Computed values

Substitutional Re on the Sn site in kesterite CZTSe in I-4 (1 out of 5) was studied in PBEsol, where its net spin magnetisation per cell equals 1.074 μ_B and its highest spin magnetic moment among all atomic sites equals 0.546 μ_B.
Within r2SCAN, substitutional Ge on the P site in TaCsP2O8 in C2/m (1 out of 6) is found to have a net spin magnetisation per cell of 1 μ_B and a highest spin magnetic moment among all atomic sites of 0.776 μ_B.